Computed values

Compound & System & Theory & Remark & Result \\
\hline
Ir(CH$_{2}$CHCH$_{2}$)$_{3}$* + O* → Ir(CH$_{2}$CHCH$_{2}$)$_{2}$(CH$_{2}$CCH$_{2}$)* + OH* on Ir(111) & - & optB88-vdW//rev-vdW-DF2 & the same calculation in rev-vdW-DF2 missed its lab check; a lower path, on which other bonds change too, may exist & activation energy relative to the separately adsorbed reactants 1.11 eV \\
amorphous oxide with a metal composition of In:Ga:Zn = 2:1:1 & O atom (bonded to 1 In and 3 Zn; 3.60 Å from the defect) at an O vacancy holding one H (charge +1; as H on metal; the missing O was bonded to 2 In and 1 Ga; nearest metals In at 2.1 Å, In at 2.1 Å, Ga at 2.8 Å, Zn at 3.7 Å and Ga at 3.9 Å) & r2SCAN & not checked against measurements; a learned potential made the glass; includes a lasting rearrangement of the glass; without the cell's charged background, about 0.2 eV higher per unit of positive charge; with the core hole its sign may differ & initial-state O 1s binding energy relative to the average for oxygen in the defect-free film -0.01 eV; initial-state ΔBE(O 1s) vs. the same atom without the defect 0.03 eV \\
glassy Si$_{2}$N$_{2}$O & reaction Si-O + NH3 → Si-NH2 + H-O of one molecule with one Si-O bond, mean over 3 typical bonds & PBE0-D3(BJ) on r²SCAN+rVV10 geometries & barely checked against measurements; a learned potential made the glass; probably about 0.2 eV too low, to judge by coupled cluster on molecules; at some sites the attacked bond doesn't fully break; includes the molecule's move from another atom, where it may react more easily; at some sites a higher saddle may lie on the way & reaction barrier measured from the molecule's most stable state beside the bond 3.01 eV \\
hydroxyl-covered wurtzite-type ZnO(0001) bearing 5.6 bridge-bonded OH groups per square nanometer & Cl atom (bonded to Mo, and to Zn of the surface; Cl-Mo 2.69 Å, Cl-surface Zn 2.34 Å) of intact adsorbed MoO2Cl2, coverage 0.92 per nm² & r²SCAN+rVV10 & the slab has an unscreened polarization field; partly dissociated, with a bond stretched by over 18%; a bond of the surface opens & vertical offset Δz from the highest non-H atom of the pre-adsorption surface 1.0 angstrom \\
gaseous Pt(CO)2(SMe2)⁺ & doublet, cation of: dicarbonyl(dimethyl sulfide)platinum & ωB97X-D3(BJ) & - & Hirshfeld charge of the platinum atom 0.23 e; least positive Hirshfeld partial charge among the CO ligands 0.15 e; maximum Hirshfeld ligand charge q$_{max}$(CO) 0.17 e; Hirshfeld charge on the dimethyl sulfide ligand 0.45 e; Hirshfeld spin density on Pt 0.61; ρ$_{spin}$ per CO ligand (Hirshfeld) 0.08 \\
gas-phase dissociation GaMe(nPr) → GaMe + nPr & - & PBE0-D3(BJ)//ωB97X-D3(BJ) & not checked against measurements & bond strength (BDE, 0 K) 1.25 eV \\
step MoO$_{2}$Br$_{2}$* + Si* → MoO$_{2}$Br* + SiBr* on Mo$_{3}$Si(110) with Si termination & - & harmonic transition-state theory on r²SCAN+rVV10//rev-vdW-DF2 & the same calculation in rev-vdW-DF2 missed its lab check on barriers; the saddle has no imaginary mode on a rigid slab; the barrier may be too low, as DFT didn't follow the whole path & log10 of the site-normalized forward rate constant in s⁻¹ at unit coverages, 200 °C 2.6; log10 of the site-normalized forward rate constant in s⁻¹ at unit coverages, 300 °C 4.3; log10 of the site-normalized forward rate constant in s⁻¹ at unit coverages, 400 °C 5.5; base-10 logarithm of the per-site reverse rate constant in s⁻¹ at 300 °C and unit coverages 6.4 \\
octafluorocyclobutane adsorbed on bare C54-TiSi2(001) & coverage 0.64 per nm², reacted: split into F (on Ti), C4F5 (on Ti) and 2 × F (on Si and Ti), 3 C-F bonds opened & rev-vdW-DF2 & not checked against measurements; the thin slab distorts; the surface is metastable, as it has a lower form; other products may be lower & energy change on reactive adsorption of the gas-phase molecule (negative if exothermic) -6.28 eV \\